Calculated properties

crystal, space group, system, theory, remark, electron band mass [m_e], experiment
Ag2SiSe3, P21/c, -, r2SCAN, -, 0.17, -
BaSrMgS2I2, No. 63, -, PBEsol, -, 0.43, -
IrBiS, No. 198, -, r2SCAN, -, 0.40, -
WO3, P-421m, "-2.4% uniaxial strain along [001], other dimensions held", LAK, doubtful, 0.42, "unstrained WO3 (P21/c): electron mass 0.9 m_e (298 K, approximate value)"
CsClF, No. 139, -, BEEF-vdW, -, 2.79, -
CdSiN2, I-42d, "+2.4% biaxial strain in the (001) plane, other dimensions held", GLLB-SC, -, 0.29, -
Pb2MgMoO6, No. 12, -, MS-PBEl, -, 1.00, -
GeSe2, No. 122, +0.8% biaxial strain in the (001) plane, HSE06, -, 0.68, -
P4SO6, No. 14, at 3 GPa, r2SCAN+D3(BJ), -, 1.17, -
RbCdCl2Br, No. 123, -1% uniaxial strain along [001], HSE06, -, 0.24, -
CuAlF4, No. 215, at 6 GPa, r2SCAN, -, 0.54, -
AgC2N3, Pnma, "+2.4% biaxial strain in the (100) plane, other dimensions held", r2SCAN, doubtful, 0.73, -
InSc3N4, R3m, -, PBEsol, -, 0.31, -
P, No. 166, at 2 GPa, LDA, doubtful: the gap is so narrow that the bands may be inverted, 0.22, "P (black phosphorus, Cmce) at ambient pressure: electron mass 0.12 m_e (single crystal, cyclotron mass, field perpendicular to bc plane, 10.4 meV, cyclotron resonance)"
SnGeO3, No. 162, -, LDA, -, 0.47, -
LuSiNO2, No. 74, on the lattice of LuTiNO2, r2SCAN, -, 0.62, -
alpha-ruthenocene (C10H10Ru), -, +4.5% shear strain between [100] and [001], TASK, -, 2.08, -
C17H15NO4, No. 1, -, PBEsol+D3(BJ), -, 4.71, -
CsTlAg2Br4, No. 23, -, PBEsol, -, 3.17, -
MgCd2F6, No. 162, -, r2SCAN, -, 0.50, -
Si3C4, No. 12, -, PBEsol, -, 0.40, -
B2SbAs, No. 8, +2% uniaxial strain along [100], r2SCAN-L, -, 0.30, -
pyrite-type PtO2, -, -, M06-SX, -, 0.52, -
ordered NaSe0.5S0.5, No. 186, -0.8% biaxial strain in the (10-10) plane, GLLB-SC, -, 0.49, -
La2HfN2S2, No. 139, -, r2SCAN, doubtful, 0.46, -
Ag3AuO6, No. 1, -, PBEsol, -, 0.90, -
NbVO5, No. 9, +3% uniaxial strain along [010], r2SCAN, doubtful, 1.88, -
Ga4Al2P3As3, Pm, +2.4% uniaxial strain along [100], r2SCAN, -, 0.21, -
ordered Ga0.4Al0.6N, No. 44, +4.5% shear strain between [001] and [100], mBJ, -, 0.30, -
IBr3, No. 2, at 2 GPa, rev-vdW-DF2, doubtful, 0.25, -
C10H8N2S, No. 2, at 3 GPa, rVV10, -, 2.36, -
Ba2Mg2Sb3, C2/m, "+1% uniaxial strain along [001], other dimensions held", PBEsol, doubtful: the gap is so narrow that the bands may be inverted, 0.39, -